rhenium cluster (n = 4) on a graphene support, most stable structure located, not reacted with the substrate by rev-vdW-DF2 (remark: the same calculation in r2SCAN+rVV10 missed its lab check) => E_b/n relative to isolated adatoms (positive = attractive) 3.74 eV, dissociation energy for loss of one atom as an isolated adatom 5.25 eV, energy per atom above the bulk-metal reference 4.14 eV, average energy per atom needed to remove all atoms of the cluster from the surface to vacuum as free atoms 3.94 eV, E_frag (2 + 2 atoms, fragments adsorbed) 4.17 eV
a 3-atom Al cluster on Cu(100), lowest form found, unreacted with the surface by PBEsol (remark: the same calculation in r2SCAN+rVV10 missed its lab check) => E_b/n relative to isolated adatoms (positive = attractive) 0.12 eV, dissociation energy for loss of one atom as an isolated adatom 0.23 eV, energy per atom above the bulk-metal reference -0.16 eV, average energy per atom needed to remove all atoms of the cluster from the surface to vacuum as free atoms 3.96 eV
6-atom Rh cluster on TiN(111) terminated by a complete O layer at the positions of the next N layer, most stable structure located, not reacted with the substrate by RPBE (remark: the same calculation in r2SCAN+rVV10 missed its lab check; rests on an intact structure that is metastable against reacting with the surface; the program warned about an electronic state; a cluster changed between flat and heaped in this method; its magnetic state differs between methods; an idealized termination) => E_b/n relative to isolated adatoms (positive = attractive) 1.46 eV, dissociation energy for loss of one atom as an isolated adatom 2.84 eV, energy per atom above the bulk-metal reference 1.93 eV, average energy per atom needed to remove all atoms of the cluster from the surface to vacuum as free atoms 3.06 eV, E_frag (4 + 2 atoms, fragments adsorbed) 3.83 eV, E_frag (3 + 3 atoms, fragments adsorbed) 4.70 eV
6-atom In cluster on single-layer hexagonal BN, most stable structure located, not reacted with the substrate by HSE06+D3(BJ)//r2SCAN+rVV10 (remark: the same calculation in r2SCAN+rVV10 missed its lab check) => E_b/n relative to isolated adatoms (positive = attractive) 1.26 eV, average energy per atom needed to remove all atoms of the cluster from the surface to vacuum as free atoms 1.68 eV, E_frag (4 + 2 atoms, fragments adsorbed) 2.05 eV
a 4-atom Cu cluster on hydroxylated monoclinic HfO2(-111), with 2.3 terminal OH and 2.3 bridging OH per nm², lowest form found, unreacted with the surface by rev-vdW-DF2 (remark: the same calculation in r2SCAN+rVV10 missed its lab check) => E_b/n relative to isolated adatoms (positive = attractive) 1.29 eV, dissociation energy for loss of one atom as an isolated adatom 2.19 eV, energy per atom above the bulk-metal reference 1.24 eV, average energy per atom needed to remove all atoms of the cluster from the surface to vacuum as free atoms 2.36 eV, E_frag (2 + 2 atoms, fragments adsorbed) 0.83 eV
cluster of 6 Al atoms on freestanding single-layer MoS2 with one S vacancy per 16 top-layer S sites, most stable structure located, not reacted with the substrate by PBEsol (remark: the same calculation in r2SCAN+rVV10 missed its lab check; each separated part has a vacancy of its own) => E_b/n relative to isolated adatoms (positive = attractive) 0.00 eV, dissociation energy for loss of one atom as an isolated adatom -0.17 eV, E_frag (4 + 2 atoms, fragments adsorbed) -1.24 eV, E_frag (3 + 3 atoms, fragments adsorbed) -1.00 eV
Rh_4 on single-layer MoTe2, most stable structure located, not reacted with the substrate by rev-vdW-DF2 (remark: the same calculation in r2SCAN+rVV10 missed its lab check; the flat form isn't level) => E_b/n relative to isolated adatoms (positive = attractive) 0.67 eV, energy per atom above the bulk-metal reference 2.07 eV, average energy per atom needed to remove all atoms of the cluster from the surface to vacuum as free atoms 4.04 eV, E_frag (2 + 2 atoms, fragments adsorbed) -0.45 eV
Rh_3/SiO2(101) (α-cristobalite, 2.4 OSiMe3 nm⁻², 2.4 OH nm⁻²), most stable structure located, not reacted with the substrate by r2SCAN+rVV10 (remark: this method missed its lab check; an atom lies within the surface; may include a change of the surface itself; rests on an intact structure that is metastable against reacting with the surface; the flat form isn't level) => E_b/n relative to isolated adatoms (positive = attractive) 0.86 eV, dissociation energy for loss of one atom as an isolated adatom 1.70 eV
Mo_4 cluster on the clean GaN(10-10) surface, most stable structure located, not reacted with the substrate by PBEsol (remark: the same calculation in r2SCAN+rVV10 missed its lab check; rests on an intact structure that is metastable against reacting with the surface) => E_b/n relative to isolated adatoms (positive = attractive) 1.51 eV, dissociation energy for loss of one atom as an isolated adatom 2.15 eV, energy per atom above the bulk-metal reference 2.27 eV, average energy per atom needed to remove all atoms of the cluster from the surface to vacuum as free atoms 4.85 eV, E_frag (2 + 2 atoms, fragments adsorbed) 1.20 eV
Ir_6 on clean W-terminated WC(0001), most stable structure located, not reacted with the substrate by r2SCAN+rVV10 (remark: this method missed its lab check; a larger cell may hold a lower, longer shape) => E_b/n relative to isolated adatoms (positive = attractive) 0.35 eV, dissociation energy for loss of one atom as an isolated adatom 0.61 eV, energy per atom above the bulk-metal reference -0.11 eV, average energy per atom needed to remove all atoms of the cluster from the surface to vacuum as free atoms 7.68 eV, E_frag (4 + 2 atoms, fragments adsorbed) 0.99 eV, E_frag (3 + 3 atoms, fragments adsorbed) 0.75 eV
Sb5/Ru(0001), most stable structure located, not reacted with the substrate by RPBE (remark: the same calculation in r2SCAN+rVV10 missed its lab check) => E_b/n relative to isolated adatoms (positive = attractive) -0.02 eV, average energy per atom needed to remove all atoms of the cluster from the surface to vacuum as free atoms 3.91 eV, E_frag (3 + 2 atoms, fragments adsorbed) -0.23 eV
2-atom Au nanocluster on a single-layer 1T-HfS2 nanosheet, most stable structure located, not reacted with the substrate by HSE06+D3(BJ)//r2SCAN+rVV10 (remark: the same calculation in r2SCAN+rVV10 missed its lab check; rests on an intact structure that is metastable against reacting with the surface; the program warned about an electronic state) => E_b/n relative to isolated adatoms (positive = attractive) 0.77 eV, dissociation energy for loss of one atom as an isolated adatom 1.55 eV
Bi3/Mo(110), most stable structure located, not reacted with the substrate by RPBE (remark: the same calculation in r2SCAN+rVV10 missed its lab check) => E_b/n relative to isolated adatoms (positive = attractive) -0.12 eV, dissociation energy for loss of one atom as an isolated adatom -0.23 eV, average energy per atom needed to remove all atoms of the cluster from the surface to vacuum as free atoms 3.62 eV
Ir_4/β-Mo2N(001) (bare surface), most stable structure located, not reacted with the substrate by RPBE (remark: the same calculation in r2SCAN+rVV10 missed its lab check; rests on an intact structure that is metastable against reacting with the surface) => E_b/n relative to isolated adatoms (positive = attractive) -0.07 eV, dissociation energy for loss of one atom as an isolated adatom 0.04 eV, energy per atom above the bulk-metal reference 0.93 eV, average energy per atom needed to remove all atoms of the cluster from the surface to vacuum as free atoms 5.60 eV, E_frag (2 + 2 atoms, fragments adsorbed) 1.74 eV
6-atom Ta cluster on CH3-terminated Si(111), with one CH3 per top-layer Si atom, most stable structure located, not reacted with the substrate by r2SCAN+rVV10 (remark: this method missed its lab check; may include a change of the surface itself; rests on an intact structure that is metastable against reacting with the surface) => E_b/n relative to isolated adatoms (positive = attractive) 4.65 eV, dissociation energy for loss of one atom as an isolated adatom 5.83 eV
a 4-atom Al cluster on bare Ge(100), with buckled dimers (p(2×2)), lowest form found, unreacted with the surface by PBEsol (remark: the same calculation in r2SCAN+rVV10 missed its lab check) => E_b/n relative to isolated adatoms (positive = attractive) 0.52 eV, energy per atom above the bulk-metal reference 0.29 eV, average energy per atom needed to remove all atoms of the cluster from the surface to vacuum as free atoms 3.52 eV, E_frag (2 + 2 atoms, fragments adsorbed) -0.29 eV
Ag_3 cluster on the clean distorted cubic TaN(100) surface, most stable structure located, not reacted with the substrate by PBEsol (remark: the same calculation in r2SCAN+rVV10 missed its lab check; a soft, vacancy-free slab, unlike the real crystal) => E_b/n relative to isolated adatoms (positive = attractive) 0.32 eV, dissociation energy for loss of one atom as an isolated adatom 0.55 eV, energy per atom above the bulk-metal reference 0.84 eV, average energy per atom needed to remove all atoms of the cluster from the surface to vacuum as free atoms 2.25 eV
2-atom Cu cluster on the bare (001) surface of tetragonal, β-Mo2N-type W2N, most stable structure located, not reacted with the substrate by RPBE (remark: the same calculation in r2SCAN+rVV10 missed its lab check; the surface is metastable, as it has a lower form) => E_b/n relative to isolated adatoms (positive = attractive) -0.29 eV, dissociation energy for loss of one atom as an isolated adatom -0.58 eV, energy per atom above the bulk-metal reference 0.43 eV, average energy per atom needed to remove all atoms of the cluster from the surface to vacuum as free atoms 2.61 eV
Ni_2 on single-layer WS2, most stable structure located, not reacted with the substrate by r2SCAN+rVV10 (remark: this method missed its lab check) => E_b/n relative to isolated adatoms (positive = attractive) 0.04 eV, dissociation energy for loss of one atom as an isolated adatom 0.09 eV, energy per atom above the bulk-metal reference 1.81 eV, average energy per atom needed to remove all atoms of the cluster from the surface to vacuum as free atoms 3.03 eV
Ir cluster with 3 atoms on Ir(111), most stable structure located, not reacted with the substrate by r2SCAN+rVV10 (remark: this method missed its lab check) => E_b/n relative to isolated adatoms (positive = attractive) 0.65 eV, dissociation energy for loss of one atom as an isolated adatom 1.19 eV, energy per atom above the bulk-metal reference 1.51 eV, average energy per atom needed to remove all atoms of the cluster from the surface to vacuum as free atoms 6.07 eV
Ni_3/α-Al2O3(0001) (clean surface), most stable structure located, not reacted with the substrate by PBEsol (remark: the same calculation in r2SCAN+rVV10 missed its lab check; the flat form isn't level) => E_b/n relative to isolated adatoms (positive = attractive) 1.31 eV, dissociation energy for loss of one atom as an isolated adatom 1.82 eV, energy per atom above the bulk-metal reference 2.17 eV, average energy per atom needed to remove all atoms of the cluster from the surface to vacuum as free atoms 3.29 eV
Sb_2 cluster on the clean AlN(10-10) surface, most stable structure located, not reacted with the substrate by rev-vdW-DF2 (remark: the same calculation in r2SCAN+rVV10 missed its lab check) => E_b/n relative to isolated adatoms (positive = attractive) 0.77 eV, dissociation energy for loss of one atom as an isolated adatom 1.54 eV, average energy per atom needed to remove all atoms of the cluster from the surface to vacuum as free atoms 3.15 eV
Cu_2 on single-layer MoSe2, most stable structure located, not reacted with the substrate by PBEsol (remark: the same calculation in r2SCAN+rVV10 missed its lab check) => E_b/n relative to isolated adatoms (positive = attractive) 0.37 eV, dissociation energy for loss of one atom as an isolated adatom 0.73 eV, energy per atom above the bulk-metal reference 2.08 eV, average energy per atom needed to remove all atoms of the cluster from the surface to vacuum as free atoms 1.99 eV
Co_3 on single-layer WSe2, most stable structure located, not reacted with the substrate by rev-vdW-DF2 (remark: the same calculation in r2SCAN+rVV10 missed its lab check; rests on an intact structure that is metastable against reacting with the surface) => E_b/n relative to isolated adatoms (positive = attractive) 0.53 eV, energy per atom above the bulk-metal reference 2.56 eV, average energy per atom needed to remove all atoms of the cluster from the surface to vacuum as free atoms 2.61 eV
3-atom copper cluster supported on β-Si3N4(10-10) bearing 4.5 NH2 and 4.5 NH per square nanometre, most stable structure located, not reacted with the substrate by rev-vdW-DF2 (remark: the same calculation in r2SCAN+rVV10 missed its lab check; may include a change of the surface itself) => E_b/n relative to isolated adatoms (positive = attractive) 1.00 eV, energy per atom above the bulk-metal reference 1.57 eV, average energy per atom needed to remove all atoms of the cluster from the surface to vacuum as free atoms 2.03 eV
Mn2/W(110), most stable structure located, not reacted with the substrate by PBEsol (remark: the same calculation in r2SCAN+rVV10 missed its lab check) => E_b/n relative to isolated adatoms (positive = attractive) 0.17 eV, dissociation energy for loss of one atom as an isolated adatom 0.33 eV, average energy per atom needed to remove all atoms of the cluster from the surface to vacuum as free atoms 4.07 eV
supported Ir6 cluster on the bare (10-10) facet of ZnO in the wurtzite (B4) structure, most stable structure located, not reacted with the substrate by HSE06+D3(BJ)//r2SCAN+rVV10 (remark: the same calculation in r2SCAN+rVV10 missed its lab check; a larger cell may hold a lower, longer shape; rests on an intact structure that is metastable against reacting with the surface; the program warned about an electronic state; the flat form isn't level) => E_b/n relative to isolated adatoms (positive = attractive) 2.07 eV, average energy per atom needed to remove all atoms of the cluster from the surface to vacuum as free atoms 4.57 eV, E_frag (4 + 2 atoms, fragments adsorbed) 2.71 eV
Sn_2 cluster on the clean MgO(100) surface, most stable structure located, not reacted with the substrate by r2SCAN+rVV10 (remark: this method missed its lab check) => E_b/n relative to isolated adatoms (positive = attractive) 0.83 eV, dissociation energy for loss of one atom as an isolated adatom 1.65 eV, average energy per atom needed to remove all atoms of the cluster from the surface to vacuum as free atoms 2.34 eV
Al6/Pt(111), most stable structure located, not reacted with the substrate by r2SCAN+rVV10 (remark: this method missed its lab check; rests on an intact structure that is metastable against reacting with the surface; the program warned about an electronic state) => E_b/n relative to isolated adatoms (positive = attractive) -0.17 eV, dissociation energy for loss of one atom as an isolated adatom -0.29 eV, energy per atom above the bulk-metal reference -1.37 eV, average energy per atom needed to remove all atoms of the cluster from the surface to vacuum as free atoms 5.11 eV, E_frag (3 + 3 atoms, fragments adsorbed) -0.45 eV
5-atom W nanocluster on a single-layer 1T-PtSe2 nanosheet, most stable structure located, not reacted with the substrate by r2SCAN+rVV10 (remark: this method missed its lab check; includes a reaction with the surface; rests on an intact structure that is metastable against reacting with the surface) => E_b/n relative to isolated adatoms (positive = attractive) -1.60 eV, dissociation energy for loss of one atom as an isolated adatom -0.49 eV